First-principles data

- Y₂FeCoGe₄ (No. 5), +2.25% biaxial strain in the (001) plane: r²SCAN length of lattice vector a 9.447 Å, b-axis lattice constant 16.84 Å, length of lattice vector c 5.721 Å, density 6.721 g/cc, average nearest-neighbor distance 2.492 Å, smallest first-neighbour distance of iron 2.265 Å
- Ti₃Cr₂C₂N₃ (No. 160): PBEsol length of lattice vector a 2.972 Å, length of lattice vector c 35.80 Å, density 5.704 g/cc, average nearest-neighbor distance 2.062 Å
- LaOH (No. 216): PBEsol length of lattice vector a 5.616 Å, density 5.846 g/cc, average nearest-neighbor distance 2.432 Å
- CdHgSSe (Ima2), +1% biaxial strain in the (001) plane: r²SCAN length of lattice vector a 8.624 Å, b-axis lattice constant 8.614 Å, length of lattice vector c 11.90 Å, density 6.371 g/cc, average nearest-neighbor distance 2.592 Å, smallest first-neighbour distance of mercury 2.586 Å
- rock salt GeS: r2SCAN+rVV10 length of lattice vector a 5.366 Å, density 4.501 g/cc, average nearest-neighbor distance 2.683 Å, minimum distance from Ge to any other atom 2.683 Å [expt.: GeS (amorphous): density = 3.31 g/cm³ (red-brown form, specific gravity)]
- Co₃Pt₅ (No. 65), spins ferromagnetic: r²SCAN (remark: doubtful: the run may have ended in a false, metastable or unconverged electronic or spin state) length of lattice vector a 7.641 Å, b-axis lattice constant 7.678 Å
- ordered In₀.₅Ga₀.₅Bi (No. 12), +2.4% biaxial strain in the (001) plane: r²SCAN length of lattice vector a 7.128 Å, b-axis lattice constant 5.559 Å, length of lattice vector c 11.81 Å, density 8.561 g/cc, average nearest-neighbor distance 2.908 Å, smallest first-neighbour distance of indium 2.871 Å
- PdAl₂ (No. 225), at 8 GPa: r²SCAN length of lattice vector a 5.788 Å, density 5.493 g/cc, average nearest-neighbor distance 2.506 Å, smallest first-neighbour distance of aluminum 2.506 Å, longest Al–X distance (X = first-shell neighbor) 2.506 Å, volumetric strain -5.682 %